DFT results

Q: What does PBEsol+DMFT give for Cr at the Au position (CrAu) in NiAs-type AuSn (1 out of 16)?
A: The largest lasting moment of a d shell in the paramagnet is 3.932 μB and the largest instantaneous moment of a d shell is 4.073 μB.

Task: estimate the PBEsol+DMFT result for a (001) slab of TaNb3O8 (tantalum niobium oxide) [Immm] (3.5 Å thick film).
Answer: largest lasting moment of a d shell in the paramagnet 0.950 μB, largest instantaneous moment of a d shell 1.707 μB and mass enhancement of the quasiparticles 1.604

Task: estimate the PBEsol+DMFT result for P at the N position (PN) (next to 3 Mo and 3 W) in WMo2CrN4 (tungsten molybdenum chromium nitride) [P-6m2] (1 out of 16).
Answer: largest lasting moment of a d shell in the paramagnet 0.743 μB and largest instantaneous moment of a d shell 2.056 μB

Task: estimate the PBEsol+DMFT result for the Hf-Co-Li compound Hf3Co2Li3 [P-62m].
Answer: largest lasting moment of a d shell in the paramagnet 0.108 μB, largest instantaneous moment of a d shell 1.414 μB and mass enhancement of the quasiparticles 1.106

Q: What does PBEsol+DMFT give for the Ti-Mn-Rh compound TiMnRh2 [P4/mmm]?
A: The largest lasting moment of a d shell in the paramagnet is 3.971 μB and the largest instantaneous moment of a d shell is 4.066 μB.

Task: estimate the PBEsol+DMFT result for HfNb2TiO8 [Cmm2].
Answer: largest lasting moment of a d shell in the paramagnet 0.855 μB, largest instantaneous moment of a d shell 1.452 μB and mass enhancement of the quasiparticles 2.629

Q: What does PBEsol+DMFT give for copper(II) metavanadate [P-1]?
A: The largest lasting moment of a d shell in the paramagnet is 0.773 μB and the largest instantaneous moment of a d shell is 1.451 μB.

Q: What does PBEsol+DMFT give for Si at the C position (SiC) (site 1 of 2) in Ti8C4NO3 [R-3m] (25% Si substitution)?
A: The largest lasting moment of a d shell in the paramagnet is 0.112 μB and the largest instantaneous moment of a d shell is 1.529 μB.

Task: estimate the PBEsol+DMFT result for Co at the Sb position (CoSb) (5-fold site) in stibnite (diantimony trisulfide) (1 out of 16).
Answer: largest lasting moment of a d shell in the paramagnet 0.067 μB and largest instantaneous moment of a d shell 1.262 μB

Q: What does PBEsol+DMFT give for a neutral vacancy on the Y sublattice (VY) in YMnAlS4 (yttrium manganese aluminum sulfide) [Imma] (28-site supercell) (remark: not the ground state)?
A: The largest lasting moment of a d shell in the paramagnet is 4.071 μB and the largest instantaneous moment of a d shell is 4.173 μB.

Task: estimate the PBEsol+DMFT result for neutral antisite Y on the Mg sublattice (YMg) (next to 10 Mg, 1 Mn and 1 Y) in Mg-Y-Mn compound Mg14YMn [P-6m2] (32-site supercell).
Answer: largest lasting moment of a d shell in the paramagnet 3.608 μB and largest instantaneous moment of a d shell 3.692 μB

Q: What does PBEsol+DMFT give for neutral antisite Sn on the Fe sublattice (SnFe) (next to 12 Fe and 2 Sn) in Fe-Sn compound Fe5Sn [P-3m1] (36-site supercell)?
A: The largest lasting moment of a d shell in the paramagnet is 2.268 μB and the largest instantaneous moment of a d shell is 2.572 μB.

Q: What does PBEsol+DMFT give for Mo at the Al position (MoAl) in B2 iron monoaluminide (1 out of 16)?
A: The largest lasting moment of a d shell in the paramagnet is 0.601 μB and the largest instantaneous moment of a d shell is 1.726 μB.

Q: What does PBEsol+DMFT give for the Rh-Pt compound Rh7Pt [Immm]?
A: The largest lasting moment of a d shell in the paramagnet is 0.141 μB, the largest instantaneous moment of a d shell is 1.346 μB and the mass enhancement of the quasiparticles is 1.216.

Task: estimate the PBEsol+DMFT result for MnSnSb2O8 [Cmmm] (remark: not the ground state).
Answer: largest lasting moment of a d shell in the paramagnet 4.804 μB and largest instantaneous moment of a d shell 4.824 μB

Task: estimate the PBEsol+DMFT result for Hf4Cr2CN5 [P-3m1].
Answer: largest lasting moment of a d shell in the paramagnet 2.216 μB and largest instantaneous moment of a d shell 2.641 μB

Task: estimate the PBEsol+DMFT result for a neutral vacancy on the Ba sublattice (VBa) in BaMnRhP2 (barium manganese rhodium phosphide) [I-4m2] (25-site supercell).
Answer: largest lasting moment of a d shell in the paramagnet 0.833 μB and largest instantaneous moment of a d shell 2.137 μB

Q: What does PBEsol+DMFT give for a (110) slab of Ta-Nb-Al compound TaNb2Al [P4/mmm] (7.2 Å thick film)?
A: The largest lasting moment of a d shell in the paramagnet is 0.199 μB, the largest instantaneous moment of a d shell is 1.795 μB and the mass enhancement of the quasiparticles is 1.095.

Task: estimate the PBEsol+DMFT result for SrLaNiO4 (strontium lanthanum nickel oxide) [I4mm].
Answer: largest lasting moment of a d shell in the paramagnet 0.594 μB, largest instantaneous moment of a d shell 1.366 μB and mass enhancement of the quasiparticles 2.564

Task: estimate the PBEsol+DMFT result for a (100) slab of KH2NiPO5 [Pmn21] (11.0 Å thick film).
Answer: largest lasting moment of a d shell in the paramagnet 1.886 μB and largest instantaneous moment of a d shell 1.916 μB

Q: What does PBEsol+DMFT give for KRuO3 (potassium ruthenium oxide) [P21/c]?
A: The largest lasting moment of a d shell in the paramagnet is 0.669 μB and the largest instantaneous moment of a d shell is 1.568 μB.

Q: What does PBEsol+DMFT give for Ru substituting for Ag in AgAlO2 [Pna21] (1 in 8)?
A: The largest lasting moment of a d shell in the paramagnet is 2.779 μB and the largest instantaneous moment of a d shell is 2.829 μB.

Task: estimate the PBEsol+DMFT result for Zn at the Al position (ZnAl) (next to 6 Al and 6 Cr) in HfCrAlC (hafnium chromium aluminum carbide) [P-6m2] (1 out of 8).
Answer: largest lasting moment of a d shell in the paramagnet 1.019 μB and largest instantaneous moment of a d shell 2.209 μB

Task: estimate the PBEsol+DMFT result for Mg at the Li position (MgLi) in LiBa2RuO6 (lithium barium ruthenium oxide) [R-3m] (1 out of 4).
Answer: largest lasting moment of a d shell in the paramagnet 1.329 μB and largest instantaneous moment of a d shell 2.021 μB

Q: What does PBEsol+DMFT give for Al at the Ge position (AlGe) in Mn3GeC [R-3m] (1 out of 7)?
A: The largest lasting moment of a d shell in the paramagnet is 2.707 μB and the largest instantaneous moment of a d shell is 3.107 μB.

Q: What does PBEsol+DMFT give for Nb5CrCN5 [Pm] (remark: not the ground state)?
A: The largest lasting moment of a d shell in the paramagnet is 2.858 μB and the largest instantaneous moment of a d shell is 3.117 μB.

Task: estimate the PBEsol+DMFT result for W4Ru3Ir [Fmm2].
Answer: largest lasting moment of a d shell in the paramagnet 0.090 μB, largest instantaneous moment of a d shell 1.525 μB and mass enhancement of the quasiparticles 1.054

Task: estimate the PBEsol+DMFT result for Te at the Mg position (TeMg) in MgMoN2 (magnesium molybdenum nitride) [P63/mmc] (1 out of 8).
Answer: largest lasting moment of a d shell in the paramagnet 0.092 μB and largest instantaneous moment of a d shell 1.678 μB

Q: What does PBEsol+DMFT give for Ti4Ni2O (titanium nickel oxide) [Fd-3m]?
A: The largest lasting moment of a d shell in the paramagnet is 0.356 μB and the largest instantaneous moment of a d shell is 1.658 μB.

Task: estimate the PBEsol+DMFT result for ScZrTi2P2 (scandium zirconium titanium phosphide) [I4mm].
Answer: largest lasting moment of a d shell in the paramagnet 0.232 μB and largest instantaneous moment of a d shell 1.648 μB

Task: estimate the PBEsol+DMFT result for Ni2CuTe6 (nickel copper telluride) [C2/m].
Answer: largest lasting moment of a d shell in the paramagnet 0.063 μB, largest instantaneous moment of a d shell 1.005 μB and mass enhancement of the quasiparticles 1.073

Q: What does PBEsol+DMFT give for the Hf-Ti-Pt compound HfTiPt3 [Cmcm]?
A: The largest lasting moment of a d shell in the paramagnet is 0.110 μB, the largest instantaneous moment of a d shell is 1.553 μB and the mass enhancement of the quasiparticles is 1.069.